We ran GGA-PBE on CuGaW2O8 in P2 (remark: doubtful) and found that its hole effective mass m_h* harmonically averaged over directions is 3.301 m_e.

When CdZnIn4O8 in F-43m (ε = +1.5% along [001], all other strain components zero) is calculated with GGA-PBEsol (remark: doubtful), the hole effective mass m_h* harmonically averaged over directions is 2.634 m_e.

When KScHf2O6 in Amm2 is calculated with GGA-PBEsol, the hole effective mass m_h* harmonically averaged over directions is 1.716 m_e.

When WMoO6 in P21 (uniaxial strain ε = +2.25% along [100]) is calculated with GGA-PBEsol (remark: doubtful: the cells may differ in a second way, such as a distortion that only some of them made, so their differences needn't come from the stated change), the hole effective mass m_h* harmonically averaged over directions is 1.900 m_e and the strain-induced change in total energy is 1.926 meV per atom.

When Al3As2Sb in P3m1 is calculated with DFT-LDA, the hole effective mass m_h* harmonically averaged over directions is 0.279 m_e.

When SnSi3C4 in P-43m (uniaxial strain ε = -1.6% along [111]) is calculated with GGA-PBEsol, the hole effective mass m_h* harmonically averaged over directions is 0.635 m_e, the strain-induced change in total energy is 4.096 meV per atom and the uniaxial stress (tension positive) is -6.995 GPa.

When MgCd2ZnO4 in Pm (-0.8% isotropic strain within the (100) plane) is calculated with PBE+D4, the hole effective mass m_h* harmonically averaged over directions is 0.384 m_e.

We ran DFT-LDA on GaAl5As6 in Pmm2 (+2% uniaxial strain along [010]) and found that its hole effective mass m_h* harmonically averaged over directions is 0.193 m_e.

When Sc4InAlN6 in Cm is calculated with WC, the hole effective mass m_h* harmonically averaged over directions is 0.621 m_e.

We ran GGA-PBEsol on GeSiO4 in Pc and found that its hole effective mass m_h* harmonically averaged over directions is 2.680 m_e.

When La2YAl3O9 in Cmmm is calculated with optB88-vdW, the hole effective mass m_h* harmonically averaged over directions is 0.862 m_e.

We ran GGA-PBE on YSc3InN5 in Cm and found that its hole effective mass m_h* harmonically averaged over directions is 0.621 m_e.

We ran GGA-PBEsol on gamma-Ca2SiO4 in Pnma ((100)-plane biaxial strain: +2%, cell clamped out of plane) and found that its hole effective mass m_h* harmonically averaged over directions is 3.785 m_e, its strain-induced change in total energy is 7.187 meV per atom and its average in-plane stress (tensile positive) is 4.391 GPa.

We ran GGA-PBE on pyrochlore Y2Ge2O7 (ε = +2.4% along [111], all other strain components zero) and found that its hole effective mass m_h* harmonically averaged over directions is 1.706 m_e, its strain-induced change in total energy is 5.834 meV per atom and its uniaxial stress (tension positive) is 7.037 GPa.

When C-type Sc2O3 (+2.25% shear deformation between [001] and [110]) is calculated with r2SCAN meta-GGA (remark: doubtful), the hole effective mass m_h* harmonically averaged over directions is 1.729 m_e.

When GaScNAs in P3m1 is calculated with r2SCAN meta-GGA, the hole effective mass m_h* harmonically averaged over directions is 0.233 m_e.

When Zr3Si3N8 in R3 is calculated with GGA-PBEsol, the hole effective mass m_h* harmonically averaged over directions is 1.473 m_e.

When K2FCl in P4/mmm is calculated with GGA-PBEsol (remark: doubtful), the hole effective mass m_h* harmonically averaged over directions is 3.594 m_e.

When Al4TeSeS2 in Pm is calculated with rSCAN, the hole effective mass m_h* harmonically averaged over directions is 0.961 m_e.

We ran r2SCAN meta-GGA on CsCl-type CsAu (P = 2 GPa) and found that its hole effective mass m_h* harmonically averaged over directions is 0.149 m_e.

We ran PBE+D3(BJ) on In3SbS2Se4 in Cm and found that its hole effective mass m_h* harmonically averaged over directions is 0.550 m_e.

When InGaO3 in Cm (+2.25% shear deformation between [010] and [100]) is calculated with AM05 (remark: doubtful), the hole effective mass m_h* harmonically averaged over directions is 3.810 m_e.

We ran LAK on Li3BiSe3 in R3c (remark: doubtful) and found that its hole effective mass m_h* harmonically averaged over directions is 0.979 m_e.

We ran mBJ on ZrI4 in P-43m (-2% biaxial strain in the (001) plane) (remark: doubtful) and found that its hole effective mass m_h* harmonically averaged over directions is 1.343 m_e.